We ran r2SCAN meta-GGA on intermetallic Sc$_2$MoRh$_9$ [P4/mmm, #123] and found that its width of hyperbolic range is 0.00 eV and its mean interband ε2 from 800 to 2500 nm is 61.